First-principles data

[MACE-MPA-0 (machine-learned potential)] trigonal As1 Ga6 P2 Sb3 (space group P3m1), neutral Ga monovacancy (next to 3 As and 1 Sb), 36-atom host supercell, chemical potentials taken from the elemental phases: formation energy = 1.78 eV
[vdW-DF] tetragonal Br1 Cl1 Rb1 Tl1 (space group P4/mmm), neutral Tl monovacancy, 32-atom host supercell, chemical potentials taken from the elemental phases (remark: doubtful: it includes the strain energy of another functional's geometry): formation energy = 2.91 eV
[optB86b-vdW] Sc3AlN4 (space group P-43m): shear modulus (Hill average) = 48.76 GPa, Young's modulus (Hill average) = 132.4 GPa, energy of mixing from AlN and ScN in the F-43m structure = 72.86 meV/atom, Poisson's ratio (Hill average) = 0.358, longitudinal speed of sound in a polycrystal = 8.080 km/s, transverse speed of sound in a polycrystal = 3.803 km/s
[DFT (PBEsol)] In3GaSb4 (space group C2), neutral In vacancy (site 2 of 2), 24-atom cell, from the pure elements: formation energy = 0.83 eV
[SevenNet-0 (machine-learned potential)] trigonal Hf1 S4 V1 (space group P-3m1), Ga-on-vanadium substitution, 1/6 substitution (remark: doubtful: it includes the strain energy of another functional's geometry): substitution energy = 1.10 eV
[DFT (r2SCAN)] BaMoFeP2 (space group I-4m2), (100) surface, 7.7 Å film (remark: doubtful): work function = 3.57 eV
[hybrid DFT (HSE06)] monoclinic Ag1 Hf2 N1 Zr1 (space group P2/m), C-on-N substitution, 1/6 substitution: substitution energy = 1.56 eV
[CHGNet 0.3.0 (machine-learned potential)] triclinic ordered Mo0.5W0.5O3 (space group P1) (remark: doubtful): volume = 14.5 Å³ per atom
[DFT (PBEsol)] CoCuPt2NiAl5 (space group Amm2): density of states within about 0.4 eV of the Fermi level = 0.408 states/eV per atom, spin polarisation near the Fermi level = -4.21 %, shear modulus (Hill average) = 42.73 GPa, Young's modulus (Hill average) = 118.5 GPa, highest zone-centre vibration of the computed cell = 360.7 cm⁻¹, largest spin moment on one atom = 0.358 μB
[PBEsol+DMFT] tetragonal Cr1 F4 Sr1 (space group I4/mcm): largest lasting moment of a d shell in the paramagnet = 3.925 μB, largest instantaneous moment of a d shell = 3.953 μB
[DFT (LDA)] hexagonal calcium oxide(0001) (space group P63/mmc), d_slab = 9.5 Å: ionization energy = 4.80 eV
[PBEsol+DMFT] wolframite-type indium vanadate (space group P2/c), Fe-on-vanadium substitution, 1/4 substitution: largest lasting moment of a d shell in the paramagnet = 2.825 μB, largest instantaneous moment of a d shell = 3.096 μB
[hybrid DFT (HSE06)] tetragonal Au8 Sn1(0 0 1) (space group I4/mmm), d_slab = 6.1 Å: density of states within about 0.2 eV of the Fermi level = 0.238 states/eV per atom
[MACE-MPA-0 (machine-learned potential)] rhombohedral C4 Mo1 Ti1 Zr2 (space group R3m), neutral native C interstitial, 32-atom host supercell, chemical potentials taken from the elemental phases: formation energy = 3.02 eV
[SevenNet-0 (machine-learned potential)] Nb5Mo3 (space group P4/mmm): shear modulus (Hill average) = 25.98 GPa, Young's modulus (Hill average) = 74.94 GPa, elastic constant C11 = 271.0 GPa, elastic constant C12 = 196.6 GPa, elastic constant C13 = 189.7 GPa, elastic constant C33 = 252.0 GPa
[HISS] wolframite-type FeMoO4 (space group P2/c), (001) surface, 9.8 Å film: largest spin moment on one atom = 3.532 μB